With HSE06 hybrid DFT, we obtain for Sc<sub>3</sub>AsTe<sub>2</sub> (C2/c) an electronic density of states near the Fermi level (within about 0.4 eV) of 0.436 states/eV per atom.